Simulation summary

LDA gives the (100) facet of tetragonal GaAl₂As₃ [I4̄m2, No. 119] (4.0 Å thick layer) (remark: doubtful: it includes the strain energy of another functional's geometry) a surface energy γ of 0.73 J m-2.